First-principles data

RPA@PBEsol predicts that cubic MnW₃ in Fm-3m, No. 225 (remark: doubtful: it includes the strain energy of another functional's geometry) has a ΔH_f of 0.14 eV per atom.
LDA gives tetragonal Zn₂NbTa in P4/mmm, No. 123 a ΔH_f of -0.06 eV per atom.
HSE06 predicts that Li2Al2SSe3 in C2 has a ΔH_f of -1.28 eV per atom.
LAK predicts that orthorhombic Al₆NbZr in Cmmm, No. 65 has a ΔH_f of -0.48 eV per atom.
PET-OMAD-S (machine-learned potential) predicts that rhombohedral NbAg₃Se₃Te in R3m, No. 160 has a ΔH_f of -0.33 eV per atom.
HSE06 predicts that rhombohedral RbBrF₂ in R-3m, No. 166 has a ΔH_f of -1.81 eV per atom.
HSE06 predicts that hexagonal Zn₃Pt₂Sc in P6/mmm, No. 191 has a ΔH_f of -0.77 eV per atom.
PET-MAD-S 1.6 (machine-learned potential) predicts that trigonal Ga₂B₄As₃Sb₃ in P3m1, No. 156 has a ΔH_f of 0.07 eV per atom.
PBEsol predicts that monoclinic CaBaC₄N₄S₄ in C2, No. 5 has a ΔH_f of -0.44 eV per atom.
SOGGA gives orthorhombic Ba₂Cl₅ in Ibam, No. 72 a ΔH_f of -2.18 eV per atom.
AM05 predicts that tetragonal Co₂Ni₂GePb in P4mm, No. 99 (remark: doubtful: it includes the strain energy of another functional's geometry) has a ΔH_f of 0.25 eV per atom.
r2SCAN predicts that cubic AlInPd₂ in Fm-3m, No. 225 has a ΔH_f of -0.67 eV per atom.
PET-OMat-S (machine-learned potential) gives cubic Au₆BSn₂ in Fm-3m, No. 225 a ΔH_f of 0.08 eV per atom.
vdW-DF2 gives Zr2Si3 in Fdd2 (remark: doubtful: it includes the strain energy of another functional's geometry) a ΔH_f of -0.24 eV per atom.
BEEF-vdW gives tetragonal Co₂CaSiP in I4mm, No. 107 a ΔH_f of -0.71 eV per atom.
r2SCAN+rVV10 predicts that monoclinic SnZrHf₂Se₈ in C2/m, No. 12 has a ΔH_f of -1.23 eV per atom.
r2SCAN predicts that rhombohedral HgMg₆Se₃Te₄ in R3m, No. 160 has a ΔH_f of -1.07 eV per atom.
MACE-MPA-0 (machine-learned potential) gives cubic TiSiO₄ in F-43m, No. 216 a ΔH_f of -3.04 eV per atom.
RPA@r2SCAN gives Cu2AlSi in Fm-3m a ΔH_f of 0.19 eV per atom.
PBEsol predicts that C3GeSi6 in R3m has a ΔH_f of 0.30 eV per atom.
PBEsol predicts that trigonal VNbZrN₃ in P-3m1, No. 164 has a ΔH_f of -1.39 eV per atom.
PBEsol gives monoclinic Zn₃Mg₂S₃Se₂ in Cm, No. 8 a ΔH_f of -0.96 eV per atom.
TM gives monoclinic AlAg₄ in C2/m, No. 12 (remark: doubtful: it includes the strain energy of another functional's geometry) a ΔH_f of -0.04 eV per atom.
LDA predicts that D019 Ir₃W (remark: doubtful: it includes the strain energy of another functional's geometry) has a ΔH_f of -0.37 eV per atom.
optB88-vdW predicts that rhombohedral CuLa₂Ca in R-3m, No. 166 (remark: doubtful: it includes the strain energy of another functional's geometry) has a ΔH_f of 0.04 eV per atom.
SevenNet-l3i5+D3(BJ) (machine-learned potential) gives Ga2AlP2As in Cm a ΔH_f of -0.44 eV per atom.
RPA@r2SCAN predicts that TiTaSi2 in P2/m (remark: doubtful: it includes the strain energy of another functional's geometry) has a ΔH_f of -0.13 eV per atom.
MACE-MPA-0 (machine-learned potential) predicts that trigonal La₃Sb₂S in P-3m1, No. 164 has a ΔH_f of -1.55 eV per atom.
r2SCAN+SOC predicts that trigonal MoWNb₂C₄ in P3m1, No. 156 has a ΔH_f of -0.22 eV per atom.
PBEsol gives MgGeZn2SO3 in Pmm2 a ΔH_f of -1.33 eV per atom.
SevenNet-l3i5 (machine-learned potential) predicts that tetragonal Sn₃AuNi₄ in P4/mmm, No. 123 has a ΔH_f of -0.05 eV per atom.
LDA predicts that MgY4Ga3 in P4/mmm has a ΔH_f of -0.52 eV per atom.